| crystal | space group | functional | remark | energy relative to the composition-weighted average of Pt2Ag and Ti2Ag in their Cmmm forms [meV per atom] |
|---|---|---|---|---|
| Ti3Pt5Ag4 | No. 8 | r2SCAN | doubtful: it includes the strain energy of another functional's geometry | -402.1 |